{"compound": "F replacing O in the TiN(001)/m-HfO2(010)/TiN(001) MIM stack", "system": "interface 1, m-HfO2 side, 7.3 Å from the electrode's surface plane, site bonded to 3 Hf, 9.4×10¹³ /cm²", "method": "DFT-r2SCAN", "remark": "one site in one model", "stable charge state for EF at the electrode Fermi level [e]": 1, "Bader electron transfer from the defect to the electrode": 0.43, "Bader effective charge of the F atom (negative = electrons gained) [e]": -0.81, "shortest bond length of the F atom, to Hf [Å]": 2.15}